Simulation summary

A vacancy of As in zinc-blende GaAs (F-43m) (charge -1, atom: As with 4 Ga at 2.44 to 2.49 Å, 4.0 Å from the defect) was studied in r²SCAN (remark: the vacancy's electrons may be shared out unevenly), where its net Bader charge on As in the ground state equals -0.67 e and its defect-induced change in the Bader charge on arsenic equals 0.00 e.
CH2OH(ads) → HCHO(ads) + H(ads) on the Ir(211) surface was studied in r2SCAN+rVV10//rev-vdW-DF2 (remark: the same calculation in rev-vdW-DF2 missed its lab check), where its Ea from the adsorbed reactant equals 0.63 eV.
Within rev-vdW-DF2//r2SCAN+rVV10, the etch step (*Si)2(*SiF)SiF + H2O(g) → (*Si)2SiF(OH) + *SiHF (H2O breaking the Si-Si dimer bond) on F-Si(100) surface (2×1, 1 F on each dimer atom) (1.18 nm² supercell) (remark: not checked against measurements) is found to have an initial-state adsorption energy Ead (negative for binding) of -0.45 eV and a relative energy of the product (separated reactants = 0) of -1.16 eV.
the reaction WI3⁺(g) → WI2⁺(g) + I(g) was studied in ωB97M-V//ωB97X-D3(BJ) (remark: not checked against measurements; a ground state's spin is unsure), where its ΔE of dissociation at 0 K equals 2.94 eV.
dissociative ionization of gaseous YBr by electron impact to give Y + Br⁺ + 2 e⁻ was studied in B2GP-PLYP-D3(BJ)//ωB97X-D3(BJ) (remark: not checked against measurements; includes a large, rough spin-orbit shift; an atom's spin-orbit lowering may be too small), where its thermochemical threshold Eth(0 K) equals 16.33 eV.
Within r2SCAN+rVV10, ferroelectric orthorhombic (Pca2_1) Hf0.5Zr0.5O2(001) sandwiched between TiN(110) electrodes under short-circuit conditions (8 cation planes thick, ordered alloy, rock-salt TiN strained to fit the film, abrupt single-domain model, polarization counted from cubic fluorite, planes counted from the interface that the polarization points away from) (remark: not checked against measurements) is found to have a mean Bader charge per cation in cation plane 1 of 2.58 e, a mean Bader charge per cation in cation plane 2 of 2.66 e, a mean Bader charge per cation in cation plane 3 of 2.67 e, a mean Bader charge per cation in cation plane 4 of 2.67 e, a mean Bader charge per cation in cation plane 5 of 2.67 e and a mean Bader charge per cation in cation plane 6 of 2.66 e.
An isolated [110] wire in vacuum, 0.96 nm in diameter, of rhodium (Rh) (Fm-3m) (14 atoms/cell) was studied in r²SCAN (remark: not checked against measurements; magnetic here, unlike the bulk, perhaps spuriously), where its energy per atom relative to the bulk crystal at 0 K equals 0.921 eV per atom and its excess energy per unit nominal surface area at 0 K equals 2.56 J m-2.
Within transition-state theory on optB88-vdW//r2SCAN+rVV10 (no better than guessing on published processes), the initial uptake of dicarbonyl(methylcyclopentadienyl)(nitrosyl)molybdenum after the inhibitor acetic acid (100 Pa; a layer with a one-molecule gap in each cell wherever it stays) on bare TiN(100) versus amorphous Al2O3 with 7.2 OH per nm² (precursor at 10 Pa) (remark: r2SCAN+rVV10 missed its lab check on sticking probabilities; first steps on ideal surfaces, not a film's selectivity; one patch of a glass that a learned potential made; the slab has a lower form; this approach missed its lab check on selectivity; uptake on Al2O3 is rough; uptake on TiN(100) may be too low) is found to have a log10(rate on TiN(100) / rate on Al2O3) at 150 °C of 14.8, a log10(rate on TiN(100) / rate on Al2O3) at 250 °C of 12.9 and a log10(rate on TiN(100) / rate on Al2O3) at 350 °C of 11.0.